(010) IrPd2NiGe2 surface (#11), 7.5 Å film by GGA-PBE → DOS within ~0.2 eV of EF 0.512 states/eV per atom
nickel monosilicide (NiSi) (#59), (100)-oriented surface, 17.7 Å film by r²SCAN → DOS within ~0.2 eV of EF 0.286 states/eV per atom
LaIrP (#109) by GGA-PBEsol → DOS within ~0.2 eV of EF 0.596 states/eV per atom
LaCo2B2 (#139) by r²SCAN → DOS within ~0.2 eV of EF 0.394 states/eV per atom
auricupride (AuCu3), (111)-oriented surface, 6.4 Å film by GGA-PBE (remark: doubtful) → DOS within ~0.2 eV of EF 0.389 states/eV per atom
B1 zirconium nitride by r2SCAN+rVV10 → DOS within ~0.2 eV of EF 0.325 states/eV per atom, avg. Fermi velocity vF 10.42 10⁵ m/s
(111) L12 PtAu3 surface, 9.3 Å film by LDA (remark: doubtful) → DOS within ~0.2 eV of EF 0.498 states/eV per atom
(11-20) delafossite PdCoO2 surface, 5.6 Å film by r²SCAN → DOS within ~0.2 eV of EF 0.438 states/eV per atom
niobium (Nb), (110) slab, about 12 Å thick, with Ag for the outermost Nb by GGA-PBE → DOS within ~0.2 eV of EF 0.979 states/eV per atom
InSb, (100) film, about 12 Å thick, with N for the outermost Sb by RPBE → DOS within ~0.2 eV of EF 0.385 states/eV per atom
ThCo2As2, (100) slab, about 8 Å thick (on the ordered crystal's own axes), with Ni for the outermost Co by LDA → DOS within ~0.2 eV of EF 0.704 states/eV per atom, spin polarization around the Fermi energy 2.15 %, largest local spin magnetic moment μ_spin 0.094 μB
(11-20) PtCoO2 surface (#166), 4.3 Å film by WC → DOS within ~0.2 eV of EF 0.890 states/eV per atom
(010) Fe2Co surface (#69), 4.0 Å film by GGA-PBE → DOS within ~0.2 eV of EF 0.793 states/eV per atom, spin polarization around the Fermi energy -57.46 %, largest local spin magnetic moment μ_spin 2.787 μB
EuMnO2 (R-3m) by GGA-PBE (remark: not the ground state; doubtful) → DOS within ~0.2 eV of EF 0.903 states/eV per atom, spin polarization around the Fermi energy 63.88 %
ScGe (Cmcm) by r²SCAN → DOS within ~0.2 eV of EF 0.459 states/eV per atom, avg. Fermi velocity vF 4.783 10⁵ m/s
(100) WGeSi surface (#107), 9.8 Å film by GGA-PBE → DOS within ~0.2 eV of EF 0.570 states/eV per atom
MnP-type PdSi (Pnma) by LDA → DOS within ~0.2 eV of EF 0.239 states/eV per atom
orthorhombic tungsten ditelluride, 2D sheet, 2 layers by LDA → DOS within ~0.2 eV of EF 0.203 states/eV per atom
gamma-Nb4N3 (I4/mmm), (100) surface, 4.4 Å film by GGA-PBEsol → DOS within ~0.2 eV of EF 0.554 states/eV per atom
(100) CoCu surface (#12), 16.2 Å film by AM05 → DOS within ~0.2 eV of EF 0.914 states/eV per atom, spin polarization around the Fermi energy -59.94 %, largest local spin magnetic moment μ_spin 1.601 μB
A7 antimony by GGA-PBE (remark: doubtful) → DOS within ~0.2 eV of EF 0.087 states/eV per atom
CoNi2Al3 (P-3m1), (10-10) surface, 14.0 Å film by r²SCAN → DOS within ~0.2 eV of EF 0.594 states/eV per atom
(001) W2MoSi6 surface (#71), 14.5 Å film by GGA-PBE → DOS within ~0.2 eV of EF 0.435 states/eV per atom
(100) Co3Al8 surface (#12), 8.0 Å film by LDA → DOS within ~0.2 eV of EF 0.436 states/eV per atom
K5Ba2Sb3, (100) film, about 9 Å thick (on the ordered crystal's own axes), with Rb for the outermost K by LDA → DOS within ~0.2 eV of EF 0.242 states/eV per atom
(001) Ni3Al4 surface (#12), 4.5 Å film by GGA-PBEsol (remark: doubtful) → DOS within ~0.2 eV of EF 0.602 states/eV per atom
4H hexagonal silver by GGA-PBE → DOS within ~0.2 eV of EF 0.268 states/eV per atom, avg. Fermi velocity vF 13.72 10⁵ m/s
VNbS4 (#6), 2D sheet, 2 layers by PBE+D3(BJ) → DOS within ~0.2 eV of EF 0.507 states/eV per atom, spin polarization around the Fermi energy -27.53 %, largest local spin magnetic moment μ_spin 0.962 μB
(0001) Mn3Sn surface (#194), 8.6 Å film by GGA-PBE → DOS within ~0.2 eV of EF 1.041 states/eV per atom, spin polarization around the Fermi energy -8.72 %, largest local spin magnetic moment μ_spin 2.810 μB
gold (Au) (#139), (100)-oriented surface, 8.5 Å film by GGA-PBE → DOS within ~0.2 eV of EF 0.303 states/eV per atom
(11-20) L1₁-ordered PtCu surface, 9.6 Å film by GGA-PBEsol → DOS within ~0.2 eV of EF 0.570 states/eV per atom
(11-20) WC-type molybdenum phosphide surface, 9.6 Å film by GGA-PBE → DOS within ~0.2 eV of EF 0.881 states/eV per atom